Computed values

Compound	Case	Method	Remark	Result
amorphous indium-gallium oxide (1:5 In:Ga)	In atom (bonded to 6 O at 2.07 to 2.28 Å), melt-quench model no. 1, without defects	r2SCAN with semicore states	such values missed their lab check, which had only other elements; a learned potential made the glass	¹¹⁵In NMR quadrupolar coupling parameter C_Q -232 MHz
amorphous In-Ga-Zn oxide (In:Ga:Zn = 1:1:2)	In atom (bonded to 6 O; 3.64 Å from the defect) at an O vacancy holding one H (charge -1; as H on metal; the missing O was bonded to 2 In and 2 Zn; nearest metals In at 1.7 Å, Zn at 1.9 Å, Zn at 2.0 Å, Zn at 2.6 Å and Zn at 3.3 Å)	HSE06 on r2SCAN geometries	such values missed their lab check, which had only other elements; a learned potential made the glass; it may ionize in a larger cell; metals trap two of the electrons, and in HSE06 such forms are almost never as stable as charge +1; includes a lasting rearrangement of the glass	¹¹⁵In NMR quadrupolar coupling parameter C_Q 147 MHz
amorphous In-Ga oxide (In:Ga = 3:1)	In atom (neighbours O at 2.03, 2.11, 2.15 and 2.27 Å; H at 1.83 Å; nearest metal Ga at 3.04 Å; 1.83 Å from the defect) at interstitial H (charge -1; as H on metal; nearest metals In at 1.8 Å, In at 2.0 Å, Ga at 2.4 Å, In at 2.9 Å and In at 3.5 Å)	LAK on r2SCAN geometries	such values missed their lab check, which had only other elements; a learned potential made the glass; usually not the lowest form at this charge; includes a lasting rearrangement of the glass; the sign means little, as η is near 1	¹¹⁵In NMR quadrupolar coupling parameter C_Q -287 MHz; asymmetry parameter of the nuclear quadrupole interaction 0.89
amorphous InGaZnO4	In atom (neighbours O at 2.12, 2.19, 2.19, 2.21 and 2.28 Å; H at 1.79 Å; nearest metal Ga at 2.96 Å; 1.79 Å from the defect) at interstitial H (charge -1; as H on metal; nearest metals In at 1.8 Å, In at 1.8 Å, Ga at 2.7 Å, Ga at 3.1 Å and In at 3.2 Å)	LAK on r2SCAN geometries	such values missed their lab check, which had only other elements; a learned potential made the glass; usually not the lowest form at this charge	¹¹⁵In NMR quadrupolar coupling parameter C_Q -199 MHz; asymmetry parameter of the nuclear quadrupole interaction 0.64
amorphous In-Ga-Zn-O (In:Ga:Zn = 2:1:1)	In atom (bonded to 6 O at 2.08 to 2.36 Å), melt-quench model no. 1, without defects	HSE06 on r2SCAN geometries	such values missed their lab check, which had only other elements; a learned potential made the glass	¹¹⁵In NMR quadrupolar coupling parameter C_Q 285 MHz
amorphous In-Ga-Zn-O (In:Ga:Zn = 2:2:1)	In atom (bonded to 6 O at 2.08 to 2.28 Å), melt-quench model no. 7, without defects	DFT-r2SCAN	such values missed their lab check, which had only other elements; a learned potential made the glass	¹¹⁵In NMR quadrupolar coupling parameter C_Q -206 MHz; asymmetry parameter of the nuclear quadrupole interaction 0.51
amorphous In-Ga-Zn-O (In:Ga:Zn = 3:1:1)	In atom (with a share of the trapped electrons; neighbours O at 2.14, 2.15, 2.31 and 2.33 Å; nearest metal In at 3.04 Å; 2.55 Å from the defect) at interstitial H (charge -1; as a hydroxyl; nearest metals In at 2.5 Å, In at 2.6 Å, In at 2.7 Å, Zn at 2.8 Å and In at 2.8 Å)	DFT-r2SCAN	such values missed their lab check, which had only other elements; a learned potential made the glass; metals trap two of the electrons, and in HSE06 such forms are almost never as stable as charge +1; includes a lasting rearrangement of the glass	¹¹⁵In NMR quadrupolar coupling parameter C_Q -405 MHz; asymmetry parameter of the nuclear quadrupole interaction 0.32
amorphous In-Ga-Zn oxide (In:Ga:Zn = 3:1:2)	In atom (bonded to 5 O at 2.05 to 2.34 Å), defect-free, quenched sample 7	DFT-r2SCAN	such values missed their lab check, which had only other elements; a learned potential made the glass; the sign means little, as η is near 1	¹¹⁵In NMR quadrupolar coupling parameter C_Q -158 MHz; asymmetry parameter of the nuclear quadrupole interaction 0.97
amorphous In-Ga-Zn-O (In:Ga:Zn = 4:2:3)	In atom (bonded to 6 O; 2.54 Å from the defect) at interstitial H (charge +1; as a hydroxyl; nearest metals Ga at 2.5 Å, In at 2.5 Å, In at 2.6 Å, Ga at 2.7 Å and In at 2.8 Å)	LAK on r2SCAN geometries	such values missed their lab check, which had only other elements; a learned potential made the glass	¹¹⁵In NMR quadrupolar coupling parameter C_Q -128 MHz
amorphous In-Ga-Zn-O (In:Ga:Zn = 1:2:1)	In atom (bonded to 6 O at 2.07 to 2.33 Å), melt-quench model no. 1, without defects	LAK on r2SCAN geometries	such values missed their lab check, which had only other elements; a learned potential made the glass; the sign means little, as η is near 1	¹¹⁵In NMR quadrupolar coupling parameter C_Q 161 MHz
amorphous In2O3	In atom (bonded to 6 O; 3.21 Å from the defect) at interstitial H (charge +1; as a hydroxyl; nearest metals In at 2.5 Å, In at 2.5 Å, In at 2.7 Å, In at 2.8 Å and In at 2.9 Å)	HSE06 on r2SCAN geometries	such values missed their lab check, which had only other elements; a learned potential made the glass; the sign means little, as η is near 1	¹¹⁵In NMR quadrupolar coupling parameter C_Q -124 MHz
amorphous In-Ga-Zn oxide (In:Ga:Zn = 5:1:3)	In atom (neighbours O at 2.11, 2.13, 2.15, 2.29, 2.31 and 2.36 Å; nearest metal Ga at 3.02 Å; 2.77 Å from the defect) at interstitial H (charge +1; as a hydroxyl; nearest metals Zn at 2.4 Å, In at 2.7 Å, Ga at 2.8 Å, In at 2.8 Å and Zn at 3.0 Å)	HSE06 on r2SCAN geometries	such values missed their lab check, which had only other elements; a learned potential made the glass	¹¹⁵In NMR quadrupolar coupling parameter C_Q 139 MHz; asymmetry parameter of the nuclear quadrupole interaction 0.56